DFT results

crystal; space group; theory; result
Ti2Pt2CoCu3; Pm; DFT (r2SCAN); energy of mixing from TiPtCu2 and TiPtCo2 in the P21/m structure 35.99 meV/atom
WPd₈; I4/mmm; DFT (r2SCAN); energy of formation -0.11 eV per atom